Calculated properties

[harmonic transition-state theory on optB88-vdW//rev-vdW-DF2] RuO4(a) → RuO3(a) + O(a) on the Ru(0001) surface with a preadsorbed oxygen density of 9.8 atoms/nm², in-plane cell area 1.02 nm² (remark: the same calculation in rev-vdW-DF2 missed its lab check on clean surfaces' barriers; the saddle has no imaginary mode on a rigid slab; the layer rearranges into a higher form than its reference, and a lower one may exist): log10 of the forward rate constant in s⁻¹ at 200 °C = 10.4, log10 of the forward rate constant in s⁻¹ at 300 °C = 10.8, log10 of the forward rate constant in s⁻¹ at 400 °C = 11.0, log10 of the backward rate constant in site⁻¹ s⁻¹ at 300 °C and unit coverages = 3.0, base-10 logarithm of the reaction probability per incident gas molecule at 300 °C, if not blocked by the layer = 0.0
[harmonic transition-state theory on rev-vdW-DF2] the reaction Co(CH2CHCH2)(CO)* → Co(CH2CHCH2)* + CO* on Co(0001) (remark: this method missed its lab check on barriers): log10 of the forward rate constant in s⁻¹ at 200 °C = 11.1, log10 of the forward rate constant in s⁻¹ at 300 °C = 11.4, log10 of the forward rate constant in s⁻¹ at 400 °C = 11.5, log10 of the backward rate constant in site⁻¹ s⁻¹ at 300 °C and unit coverages = 12.2
[harmonic transition-state theory on optB88-vdW//rev-vdW-DF2] CHCHCHCHCHCHCCH* fragmentation step giving CHCHCHCHCCH* + C2H2* on a θ-CuAl2(001) slab terminated by Al (remark: the same calculation in rev-vdW-DF2 missed its lab check on barriers; the surface itself rearranges): log10 of the forward rate constant in s⁻¹ at 200 °C = -2.1, log10 of the forward rate constant in s⁻¹ at 300 °C = 0.7, log10 of the forward rate constant in s⁻¹ at 400 °C = 2.7, log10 of the backward rate constant in site⁻¹ s⁻¹ at 300 °C and unit coverages = 0.8
[harmonic transition-state theory on optB88-vdW//rev-vdW-DF2] *CH3N → *CH2N + *H on the Al/Sc-terminated Al3Sc(111) facet (remark: the same calculation in rev-vdW-DF2 missed its lab check on barriers): log10 of the forward rate constant in s⁻¹ at 200 °C = 4.1, log10 of the forward rate constant in s⁻¹ at 300 °C = 5.6, log10 of the forward rate constant in s⁻¹ at 400 °C = 6.7, log10 of the backward rate constant in site⁻¹ s⁻¹ at 300 °C and unit coverages = 9.9